Calculations on TlErMo₂O₈ (P3̄m1, #164) with DFT-r2SCAN yield an average electron effective mass of 1.70 mₑ.